Calculated properties

When an O atom (bonded to 4 Ga; 2.75 Å from the defect) at an O vacancy (charge +2; the missing O was bonded to 1 In and 2 Ga; nearest metals Ga at 2.2 Å, In at 2.3 Å, Ga at 2.7 Å, Ga at 2.9 Å and Ga at 3.3 Å) in amorphous InGaO_x (In/Ga = 1/5) is calculated with DFT-r2SCAN (remark: not checked against measurements; a learned potential made the glass; without the cell's charged background, about 0.2 eV higher per unit of positive charge; with the core hole its sign may differ), the initial-state O 1s core-level shift (CLS) from the mean O binding energy in the defect-free film is 0.35 eV and the change in the atom's initial-state O 1s binding energy on introducing the defect is 0.33 eV. We ran DFT-r2SCAN on an O atom (bonded to 2 In and 2 Zn; 2.57 Å from the defect) at an O vacancy holding one H (charge +1; as H on metal; the missing O was bonded to 3 In and 1 Zn; nearest metals In at 2.0 Å, Zn at 2.3 Å, In at 2.4 Å, In at 2.5 Å and Zn at 2.8 Å) in amorphous oxide with a metal composition of In:Ga:Zn = 2:1:3 (remark: not checked against measurements; a learned potential made the glass; without the cell's charged background, about 0.2 eV higher per unit of positive charge; with the core hole its sign may differ) and found that its initial-state O 1s core-level shift (CLS) from the mean O binding energy in the defect-free film is 0.29 eV and its change in the atom's initial-state O 1s binding energy on introducing the defect is 0.28 eV.